Simulation summary

PW91 gives CoAgZn2 [P4/mmm, no. 123] ((001)-plane biaxial strain: +0.5%) (remark: doubtful) a mean density of states in a window of roughly ±0.2 eV centred on E_F of 0.497 states/eV per atom.

WC gives a freestanding sheet of TaVS2Se2 (remark: doubtful) a mean density of states in a window of roughly ±0.2 eV centred on E_F of 0.449 states/eV per atom.

LDA (VWN) gives AgCuCoSn [F-43m, no. 216] (under 10 GPa pressure) a mean density of states in a window of roughly ±0.2 eV centred on E_F of 0.674 states/eV per atom and a mean magnitude of the group velocity on the Fermi surface of 4.884 10⁵ m/s.

PBE+D3(BJ) predicts that Cu2ZnSnO4 [P4mm] (at 4.5 GPa) (remark: doubtful: it relaxed to a cell whose proportions differ from the given one's by over 8%) has a mean density of states in a window of roughly ±0.2 eV centred on E_F of 0.312 states/eV per atom.

rVV10 predicts that CrTi2HfN4 [Pmmm, no. 47] ((001)-plane biaxial strain: -1%) has a mean density of states in a window of roughly ±0.2 eV centred on E_F of 0.388 states/eV per atom, a near-E_F spin polarization of -7.49 % and a maximum local spin moment of 1.918 μB.

GFN1-xTB (tight binding) gives Si3CGe2 [Imm2, no. 44] (uniaxial strain ∥ [010]: +2%) a mean density of states in a window of roughly ±0.2 eV centred on E_F of 0.054 states/eV per atom, an energy difference ΔE with respect to the unstrained lattice of 3.288 meV per atom and an applied uniaxial stress (σ > 0 for tension) of 2.856 GPa.

PBEsol gives WGeSi [I4mm, no. 107] a mean density of states in a window of roughly ±0.2 eV centred on E_F of 0.161 states/eV per atom.

SCAN gives HfZr2TiN4 [Pmm2, no. 25] a mean density of states in a window of roughly ±0.2 eV centred on E_F of 0.275 states/eV per atom.

PBEsol predicts that TaNbAsP [Imm2, no. 44] (under 7.5 GPa pressure) has a mean density of states in a window of roughly ±0.2 eV centred on E_F of 0.152 states/eV per atom.

r²SCAN gives η2-AlCu (initial space group P-1) a mean density of states in a window of roughly ±0.2 eV centred on E_F of 0.199 states/eV per atom and a structural energy difference relative to the C2/m form of -0.60 meV per atom.

PBE gives NdRh3C [Pm-3m, no. 221] (remark: doubtful) a mean density of states in a window of roughly ±0.2 eV centred on E_F of 4.493 states/eV per atom.

revPBE gives RbSr3AsSe2 [P4/mmm, no. 123] a mean density of states in a window of roughly ±0.2 eV centred on E_F of 0.217 states/eV per atom.

r²SCAN gives KVAs [P4/nmm, no. 129] a mean density of states in a window of roughly ±0.2 eV centred on E_F of 0.876 states/eV per atom.

r²SCAN gives β-WB [Cmcm, no. 63] (under 10 GPa pressure) a mean density of states in a window of roughly ±0.2 eV centred on E_F of 0.360 states/eV per atom, a mean magnitude of the group velocity on the Fermi surface of 7.230 10⁵ m/s and a melting point of 3043 K. Experimentally, WB (β, orthorhombic, Cmcm) at ambient pressure has a melting point of 2665 °C.

PBE predicts that ScTaMo2 [P2/m, no. 10] ((001)-plane biaxial strain: -2%) has a mean density of states in a window of roughly ±0.2 eV centred on E_F of 0.898 states/eV per atom, a mean magnitude of the group velocity on the Fermi surface of 4.322 10⁵ m/s, an energy difference ΔE with respect to the unstrained lattice of 12.20 meV per atom and an average in-plane normal stress (+ tensile, − compressive) of -5.619 GPa.

LDA gives CuGaO2 [Cmc21, no. 36] (under 2.5 GPa pressure) (remark: doubtful) a mean density of states in a window of roughly ±0.2 eV centred on E_F of 0.145 states/eV per atom.

r²SCAN predicts that TiNbN2 [P4/mmm] (-0.5% uniaxial strain along [110]) has a mean density of states in a window of roughly ±0.2 eV centred on E_F of 0.436 states/eV per atom and a mean magnitude of the group velocity on the Fermi surface of 8.302 10⁵ m/s.

r²SCAN predicts that Ta2AsP [Imm2, no. 44] has a mean density of states in a window of roughly ±0.2 eV centred on E_F of 0.124 states/eV per atom.

LDA gives VTaC2 [P4/mmm] a mean density of states in a window of roughly ±0.2 eV centred on E_F of 0.517 states/eV per atom and a mean magnitude of the group velocity on the Fermi surface of 5.090 10⁵ m/s.

WC+SOC gives bcc Ta a mean density of states in a window of roughly ±0.2 eV centred on E_F of 1.367 states/eV per atom and a mean magnitude of the group velocity on the Fermi surface of 5.924 10⁵ m/s.

PBEsol gives Er2CH2 [I-4m2, no. 119] a mean density of states in a window of roughly ±0.2 eV centred on E_F of 1.998 states/eV per atom, a near-E_F spin polarization of -95.93 % and a maximum local spin moment of 2.724 μB.

r²SCAN gives hcp Zn [P63/mmc, no. 194] (uniaxial strain ∥ [0001]: +1%) a mean density of states in a window of roughly ±0.2 eV centred on E_F of 0.178 states/eV per atom, a mean magnitude of the group velocity on the Fermi surface of 15.08 10⁵ m/s and an applied uniaxial stress (σ > 0 for tension) of 1.417 GPa.

r²SCAN gives AuAg2In2 [Aea2, no. 41] (under 2 GPa pressure) (remark: doubtful) a mean density of states in a window of roughly ±0.2 eV centred on E_F of 0.361 states/eV per atom.

PBEsol predicts that CrRh3 [Pm-3m, no. 221] has a mean density of states in a window of roughly ±0.2 eV centred on E_F of 0.903 states/eV per atom, a mean magnitude of the group velocity on the Fermi surface of 4.848 10⁵ m/s, a near-E_F spin polarization of 39.62 % and a maximum local spin moment of 1.620 μB.

PBE predicts that TiReTe4 [P-6m2] (at 4 GPa) has a mean density of states in a window of roughly ±0.2 eV centred on E_F of 0.786 states/eV per atom.

TPSS gives AuGaSSe [R3m] a mean density of states in a window of roughly ±0.2 eV centred on E_F of 0.395 states/eV per atom and a mean magnitude of the group velocity on the Fermi surface of 6.031 10⁵ m/s.

PBE predicts that Li2PbNAs [P4/mmm, no. 123] ((001)-plane biaxial strain: +1%) has a mean density of states in a window of roughly ±0.2 eV centred on E_F of 0.594 states/eV per atom, an energy difference ΔE with respect to the unstrained lattice of 1.164 meV per atom and an average in-plane normal stress (+ tensile, − compressive) of 1.308 GPa.

LDA predicts that TiRuPtAl [P4mm] has a mean density of states in a window of roughly ±0.2 eV centred on E_F of 0.524 states/eV per atom and a mean magnitude of the group velocity on the Fermi surface of 3.340 10⁵ m/s.

PBE predicts that hcp Ni [P63/mmc, no. 194] has a mean density of states in a window of roughly ±0.2 eV centred on E_F of 2.068 states/eV per atom, a mean magnitude of the group velocity on the Fermi surface of 2.070 10⁵ m/s, a near-E_F spin polarization of -83.64 %, a polycrystalline shear modulus in the Voigt-Reuss-Hill approximation of 77.69 GPa, a Young's modulus (Voigt–Reuss–Hill average) of 205.9 GPa and an elastic constant C11 of 325.2 GPa. Measurements on Ni (Fm-3m) find a shear modulus of 77 GPa (approximate). Measurements on Ni (fcc, Fm-3m) find a Young's modulus of 200 GPa (298 K).

LDA predicts that CuSbSe2 [P4mm, no. 99] has a mean density of states in a window of roughly ±0.2 eV centred on E_F of 0.242 states/eV per atom and a mean magnitude of the group velocity on the Fermi surface of 9.287 10⁵ m/s.

PBEsol predicts that NbAs [P-6m2, no. 187] has a mean density of states in a window of roughly ±0.2 eV centred on E_F of 0.209 states/eV per atom.

PW91 gives Co2Cu [I4/mcm, no. 140] a mean density of states in a window of roughly ±0.2 eV centred on E_F of 1.087 states/eV per atom, a near-E_F spin polarization of -70.52 % and a maximum local spin moment of 1.685 μB.